Simulation summary

amorphous InGaZnO4 quenched at 270 K/ps, O atom (bonded to 2 Ga and 1 Zn; 3.41 Å from the defect) at an O vacancy holding one H (charge -1; as H on metal; the missing O was bonded to 2 In, 1 Ga and 1 Zn; nearest metals Zn at 1.8 Å, In at 1.8 Å, Ga at 1.9 Å, In at 2.7 Å and Ga at 3.3 Å) | DFT-r2SCAN (remark: such values missed their lab check; a learned potential made the glass; it may ionize in a larger cell; metals trap two of the electrons, and in HSE06 such forms are almost never as stable as charge +1; includes a lasting rearrangement of the glass) | C_Q(¹⁷O) 4.89 MHz | quadrupole asymmetry parameter η 0.44